Task: estimate the hybrid DFT (HSE06) result for AgCuSn4 in P4/mmm (remark: without LO-TO splitting).
Answer: highest Γ-point phonon frequency 143 cm⁻¹

Q: What does DFT (r2SCAN) give for Zn2Ni2Ca in No. 139?
A: The density is 5.927 g/cc, the average distance from each atom to its closest neighbor is 2.494 angstrom, the lattice parameter a is 4.006 angstrom, the c-axis lattice parameter is 10.07 angstrom and the mean Ni-site bond distance (CN = 5) is 2.400 angstrom.

Task: estimate the DFT (r2SCAN) result for CuIr in No. 221.
Answer: density of states within about 0.2 eV of the Fermi energy 1.713 states/eV per atom and average v_F 3.224 10⁵ m/s

Q: What does PET-MAD-S 1.6 (machine-learned potential) give for KFr2H3 in No. 139?
A: The C44 is 6.92 GPa, the Poisson's ratio (Hill) is 0.269, the polycrystalline longitudinal elastic wave velocity v_l is 2.260 km s⁻¹, the polycrystalline shear wave velocity is 1.270 km s⁻¹ and the θ_D from the mean sound velocity is 134.7 K.

Task: estimate the RPA@r²SCAN result for H5NF2 in Imm2.
Answer: ΔE_f -1.05 eV/atom
In the lab, H5NF2 (solid, Pmna) shows a formation enthalpy of -191.9 kcal/mol (single crystal, 298 K).

Task: estimate the optB88-vdW result for AgScSi in No. 187.
Answer: average volume per atom 17.6 Å3/atom

Q: What does DFT-PBEsol give for ordered Na3AlAs0.5P1.5 in No. 8?
A: The average volume per atom is 22.6 Å3/atom.

Q: What does DFT-PBEsol give for Ir2LaP2 in No. 139 (at 6 GPa)?
A: The lowest ω_opt(Γ) (< 0 if imaginary) is 100.2 cm⁻¹.

Task: estimate the DFT-PBEsol result for AgCsH3 in No. 139.
Answer: θ_D from the mean sound velocity 150.5 K

Task: estimate the r²SCAN-L result for Ru3AgYb2Si4 in No. 21.
Answer: ΔE_f -0.65 eV/atom

Q: What does DFT (r2SCAN) give for La2PTe in No. 123?
A: The ΔE_f is -1.79 eV/atom.

Q: What does optB86b-vdW give for Sb2S2Te in No. 160?
A: The average electron effective mass is 1.04 mₑ.